Simulation summary

A (001) slab of NiScP (Pnma, orthorhombic) (14.0 Å film) was studied in WC (remark: doubtful), where its E_vac − EF equals 2.42 eV.